orthorhombic Ba3 Ga4 Zn2 (space group Cmmm, #65) | DFT-r2SCAN | bulk modulus B 38 GPa